crystal & functional & remark & solute segregation energy from the preferred site in bulk aluminum (negative for binding) [eV] \\
\hline
Si diffusion along the fcc Al Σ3[1-10](111) STGB & PBEsol & the same calculation in r2SCAN missed its lab check & -0.02 \\